DFT results

Task: estimate the r2SCAN on HSE06 geometries result for the S$_\text{N}$–S$_\text{N}$ pair in wurtzite AlN [P6$_3$mc, #186] (charge -1, spin 1/2, about Cs symmetry, nucleus: Al with 4 N at 1.89 to 1.91 Å, 2.64 Å from the atom with the most spin, mean of 2 alike) (remark: the isotropic part lacks core polarization).
Answer: isotropic ²⁷Al hyperfine coupling a 6.51 MHz and axial ²⁷Al hyperfine coupling b (A∥ = a + 2b) 8.96 MHz

Task: estimate the ωB97X-D3(BJ) result for the reactant-side complex in the gas-phase protolytic ligand exchange AlH(CH₃)₂ + (CH₃)₂NNH₂ → Al(CH₃N(CH₃)NH)(CH₃)₂ + H₂ (singlet spin state).
Answer: entropy at 298 K and 1 bar relative to the separated reactants -187.9 J/(mol K) and total Hirshfeld charge on the first reactant's atoms -0.31 e